Relaxed structures from a DFT study of the aqueous cleavage of the Zr-O bond of Zr(OSiH3)2(OH)-OSiH3 (a cluster model of a silicate of Zr) by water; 3 further explicit waters, hydrolysis

They can include metastable forms and fragments. Learned potentials proposed many of the starting structures.

The reactants' complex (18 H, 8 O, 3 Si and 1 Zr atoms, singlet), relaxed in B3LYP-D4 in a continuum of water:
30
pbc="F F F"
O 2.646 -0.624 1.462
Zr 0.873 -0.053 0.695
O 0.705 1.751 1.559
Si -0.115 3.067 2.053
O -0.358 -1.013 1.954
Si -1.493 -1.285 3.087
O -0.676 0.228 -0.702
Si -2.264 -0.152 -0.728
O 0.464 0.79 -3.038
O 2.177 0.925 -0.976
O 0.657 -1.942 -3.194
O 1.122 -1.968 -0.573
H 3.376 -1.192 1.186
H -1.416 3.187 1.339
H 0.67 4.303 1.792
H -0.395 2.999 3.513
H -2.598 -2.118 2.541
H -0.909 -2.003 4.253
H -2.075 -0.006 3.577
H -2.476 -1.624 -0.781
H -2.905 0.445 -1.932
H -2.973 0.364 0.475
H 0.088 1.509 -3.568
H -0.117 0.685 -2.235
H 1.742 0.982 -1.864
H 3.056 0.54 -1.117
H -0.193 -2.343 -3.433
H 0.539 -0.975 -3.347
H 0.919 -1.988 -1.553
H 1.929 -2.488 -0.444

The products' complex (18 H, 8 O, 3 Si and 1 Zr atoms, singlet), relaxed in B3LYP-D4 in a continuum of water:
30
pbc="F F F"
O -0.22 0.16 -3.344
Zr 0.387 -0.092 -1.478
O 2.369 -0.019 -1.694
Si 3.947 -0.102 -1.301
O 0.171 -2.067 -1.25
Si -0.055 -3.374 -0.302
O -1.518 0.596 1.766
Si -2.229 -0.088 3.05
O 0.248 2.159 -1.193
O -1.767 0.09 -0.713
O -0.891 3.033 1.008
O 0.743 0.107 0.75
H -0.716 0.776 -3.897
H 4.444 -1.5 -1.407
H 4.168 0.366 0.095
H 4.756 0.751 -2.212
H -1.074 -3.095 0.747
H 1.211 -3.765 0.374
H -0.524 -4.527 -1.116
H -3.336 -1.007 2.65
H -2.821 0.93 3.968
H -1.267 -0.895 3.858
H -0.197 2.54 -0.369
H -0.07 2.674 -1.95
H -2.337 -0.672 -0.896
H -1.816 0.265 0.298
H -1.218 2.162 1.385
H -1.687 3.559 0.837
H -0.114 0.291 1.293
H 1.413 0.743 1.045

A reactant or product on its own (8 H, 4 O, 2 Si and 1 Zr atoms, singlet), relaxed in B3LYP-D4 in a continuum of water:
15
pbc="F F F"
O -2.425 -0.765 1.431
Zr -0.89 0.335 0.826
O -1.046 2.073 1.767
O -0.921 0.575 -1.133
Si -0.767 0.704 -2.753
O 0.817 -0.553 1.268
Si 2.279 -1.274 1.36
H -2.662 -1.661 1.153
H -0.458 2.84 1.707
H -1.194 2.053 -3.207
H -1.609 -0.314 -3.434
H 0.648 0.494 -3.157
H 2.866 -1.434 0.003
H 3.208 -0.456 2.184
H 2.154 -2.618 1.983
